Simulation summary

[r2SCAN+U+rVV10] monoclinic VSCl in C2/m, temperature: 300: share of the heat-carrying phonons' scattering that is by four-phonon collisions at 300 K by the Boltzmann equation in r2SCAN+U = 4.1 %, free path beyond which half of the heat is carried at 300 K by the Boltzmann equation in r2SCAN+U = 34.2 nm
[r2SCAN+U] cubic Cu7LaO12 in Im-3: share of the heat-carrying phonons' scattering that is by four-phonon collisions at 300 K by the Boltzmann equation in r2SCAN+U = 3.4 %
[r2SCAN+U+rVV10] trigonal Mn2TlCl6 in P-31m, temperature: 300: share of the heat-carrying phonons' scattering that is by four-phonon collisions at 300 K by the Boltzmann equation in r2SCAN+U = 15.0 %, free path beyond which half of the heat is carried at 300 K by the Boltzmann equation in r2SCAN+U = 8.3 nm
[r2SCAN+U] tetragonal Ag2BaO4 in I4_1/a: share of the heat-carrying phonons' scattering that is by four-phonon collisions at 300 K by the Boltzmann equation in r2SCAN+U = 4.4 %
[r2SCAN+U] rhombohedral ZnCs4P2 in R-3m: share of the heat-carrying phonons' scattering that is by four-phonon collisions at 300 K by the Boltzmann equation in r2SCAN+U = 15.0 %
[r2SCAN+U] scheelite WCaO4: share of the heat-carrying phonons' scattering that is by four-phonon collisions at 300 K by the Boltzmann equation in r2SCAN+U = 4.9 %
[r2SCAN+U] double perovskite MoNiBa2O6, temperature: 300, grain: 50: share of the heat-carrying phonons' scattering that is by four-phonon collisions at 300 K by the Boltzmann equation in r2SCAN+U = 7.2 %, free path beyond which half of the heat is carried at 300 K by the Boltzmann equation in r2SCAN+U = 31.9 nm, share of the lattice thermal conductivity in r2SCAN+U at 300 K that is left in grains of 50 nm = 58.2 %
[r2SCAN+U] MgMn2Ga2O8 in Imm2, temperature: 300: share of the heat-carrying phonons' scattering that is by four-phonon collisions at 300 K by the Boltzmann equation in r2SCAN+U = 2.4 %, free path beyond which half of the heat is carried at 300 K by the Boltzmann equation in r2SCAN+U = 123.4 nm
[r2SCAN+U] rhodochrosite (MnCO3) in R-3c, temperature: 300: share of the heat-carrying phonons' scattering that is by four-phonon collisions at 300 K by the Boltzmann equation in r2SCAN+U = 10.4 %, free path beyond which half of the heat is carried at 300 K by the Boltzmann equation in r2SCAN+U = 14.6 nm
[r2SCAN+U] triclinic VAlO4 in P-1: share of the heat-carrying phonons' scattering that is by four-phonon collisions at 300 K by the Boltzmann equation in r2SCAN+U = 7.7 %
[r2SCAN+U+rVV10] Mg2MnF6 in P-31m: share of the heat-carrying phonons' scattering that is by four-phonon collisions at 300 K by the Boltzmann equation in r2SCAN+U = 6.8 %, free path beyond which half of the heat is carried at 300 K by the Boltzmann equation in r2SCAN+U = 23.2 nm
[r2SCAN+U] NiO in Fm-3m, temperature: 300: share of the heat-carrying phonons' scattering that is by four-phonon collisions at 300 K by the Boltzmann equation in r2SCAN+U = 9.1 %, free path beyond which half of the heat is carried at 300 K by the Boltzmann equation in r2SCAN+U = 161.2 nm
[r2SCAN+U] CuMn2O4 in P4332, temperature: 300: share of the heat-carrying phonons' scattering that is by four-phonon collisions at 300 K by the Boltzmann equation in r2SCAN+U = 6.4 %, free path beyond which half of the heat is carried at 300 K by the Boltzmann equation in r2SCAN+U = 74.2 nm
[r2SCAN+U] ilmenite-type VCuO3 in R-3: share of the heat-carrying phonons' scattering that is by four-phonon collisions at 300 K by the Boltzmann equation in r2SCAN+U = 20.0 %, rise in the lattice thermal conductivity in r2SCAN+U at 300 K with one isotope of each element = 0.15 %
[r2SCAN+U] cubic Mn2Ge3O8 in P4_332, temperature: 300: share of the heat-carrying phonons' scattering that is by four-phonon collisions at 300 K by the Boltzmann equation in r2SCAN+U = 3.1 %, free path beyond which half of the heat is carried at 300 K by the Boltzmann equation in r2SCAN+U = 96.9 nm
[r2SCAN+U] AlWO4 in C2/m: share of the heat-carrying phonons' scattering that is by four-phonon collisions at 300 K by the Boltzmann equation in r2SCAN+U = 2.0 %, rise in the lattice thermal conductivity in r2SCAN+U at 300 K with one isotope of each element = 0.96 %
[r2SCAN+U+rVV10] VB2O4 in C2/c: share of the heat-carrying phonons' scattering that is by four-phonon collisions at 300 K by the Boltzmann equation in r2SCAN+U = 2.0 %, free path beyond which half of the heat is carried at 300 K by the Boltzmann equation in r2SCAN+U = 88.2 nm, share of the lattice thermal conductivity in r2SCAN+U with dispersion forces at 300 K that is left in grains of 50 nm = 39.7 %
[r2SCAN+U] tetragonal NiTeO4 in I4_1md, temperature: 300: share of the heat-carrying phonons' scattering that is by four-phonon collisions at 300 K by the Boltzmann equation in r2SCAN+U = 3.8 %, free path beyond which half of the heat is carried at 300 K by the Boltzmann equation in r2SCAN+U = 70.0 nm
[r2SCAN+U] β′-MoO3: share of the heat-carrying phonons' scattering that is by four-phonon collisions at 300 K by the Boltzmann equation in r2SCAN+U = 9.8 %